BaY₂Te₄ (space group Pnma, orthorhombic) was studied in r²SCAN, where its r2SCAN phonon thermal conductivity κ_ph in the direction of best heat conduction at 300 K equals 2.52 W/m·K. Al₂Si₂O₇ (space group C2/c, monoclinic) was studied in r²SCAN, where its r2SCAN phonon thermal conductivity κ_ph in the direction of best heat conduction at 300 K equals 24.08 W/m·K. β-Sr2SiO4 (space group P21/c) was studied in r²SCAN, where its r2SCAN phonon thermal conductivity κ_ph in the direction of best heat conduction at 300 K equals 2.28 W/m·K. Within r²SCAN, Ca₂ZrTiSi₂O₁₀ (space group P1̄, triclinic) is found to have a r2SCAN phonon thermal conductivity κ_ph in the direction of best heat conduction at 300 K of 3.78 W/m·K. grossite calcium dialuminate was studied in r²SCAN, where its r2SCAN phonon thermal conductivity κ_ph in the direction of best heat conduction at 300 K equals 12.18 W/m·K. Within r²SCAN, Al₂Ge₂O₇ (space group C2/c, monoclinic) is found to have a r2SCAN phonon thermal conductivity κ_ph in the direction of best heat conduction at 300 K of 12.50 W/m·K. Ca₂ZrTiGe₂O₁₀ (space group P1̄, triclinic) was studied in r²SCAN, where its r2SCAN phonon thermal conductivity κ_ph in the direction of best heat conduction at 300 K equals 3.75 W/m·K. BiSc₃(BO₃)₄ (space group R3, rhombohedral) (temperature: 300) was studied in r²SCAN, where its r2SCAN phonon thermal conductivity κ_ph in the direction of best heat conduction at 300 K equals 3.59 W/m·K, its r2SCAN-BTE orientationally averaged lattice thermal conductivity at 300 K in the isotopically pure limit equals 3.45 W/m·K, its four-phonon scattering fraction for heat-carrying modes at 300 K from the Boltzmann transport equation with r2SCAN equals 12.7 %, its κ-weighted median phonon MFP (r2SCAN, BTE, 300 K) equals 7.8 nm, its lattice thermal conductivity κ_a at 300 K from r2SCAN BTE calculations equals 3.33 W/m·K and its phonon thermal conductivity along b at 300 K from r²SCAN Boltzmann transport calculations equals 3.33 W/m·K. BNGS (space group P321, trigonal) was studied in r²SCAN, where its r2SCAN phonon thermal conductivity κ_ph in the direction of best heat conduction at 300 K equals 3.55 W/m·K. Within r²SCAN, yttrium borate (space group Cmcm, orthorhombic) is found to have a r2SCAN phonon thermal conductivity κ_ph in the direction of best heat conduction at 300 K of 9.91 W/m·K. Within r²SCAN, ZrGe₂O₆ (space group P3̄1m, trigonal) is found to have a r2SCAN phonon thermal conductivity κ_ph in the direction of best heat conduction at 300 K of 17.77 W/m·K. Within r²SCAN, orthorhombic La₂TiO₅ is found to have a r2SCAN phonon thermal conductivity κ_ph in the direction of best heat conduction at 300 K of 4.35 W/m·K. Within r²SCAN, tetragonal zirconia (temperature: 300) is found to have a r2SCAN phonon thermal conductivity κ_ph in the direction of best heat conduction at 300 K of 6.03 W/m·K, a r2SCAN-BTE orientationally averaged lattice thermal conductivity at 300 K in the isotopically pure limit of 5.46 W/m·K, a four-phonon scattering fraction for heat-carrying modes at 300 K from the Boltzmann transport equation with r2SCAN of 11.8 %, a κ-weighted median phonon MFP (r2SCAN, BTE, 300 K) of 2.9 nm, a lattice thermal conductivity κ_a at 300 K from r2SCAN BTE calculations of 6.03 W/m·K and a phonon thermal conductivity along b at 300 K from r²SCAN Boltzmann transport calculations of 6.03 W/m·K. Measurements on it find a thermal conductivity of 2.5 W/(m K) (tetragonal, ceramic, 293 K, Y2O3-stabilised (Y-TZP)). magnesium zirconate (space group R3c, rhombohedral) was studied in r²SCAN, where its r2SCAN phonon thermal conductivity κ_ph in the direction of best heat conduction at 300 K equals 11.26 W/m·K. La₃ScO₆ (space group Ia3̄, cubic) (temperature: 300) was studied in r²SCAN, where its r2SCAN phonon thermal conductivity κ_ph in the direction of best heat conduction at 300 K equals 2.63 W/m·K, its r2SCAN-BTE orientationally averaged lattice thermal conductivity at 300 K in the isotopically pure limit equals 2.63 W/m·K, its four-phonon scattering fraction for heat-carrying modes at 300 K from the Boltzmann transport equation with r2SCAN equals 3.9 %, its κ-weighted median phonon MFP (r2SCAN, BTE, 300 K) equals 29.4 nm, its lattice thermal conductivity κ_a at 300 K from r2SCAN BTE calculations equals 2.63 W/m·K and its phonon thermal conductivity along b at 300 K from r²SCAN Boltzmann transport calculations equals 2.63 W/m·K. Ca2YSbO6 (space group P21/c) was studied in r²SCAN, where its r2SCAN phonon thermal conductivity κ_ph in the direction of best heat conduction at 300 K equals 4.50 W/m·K.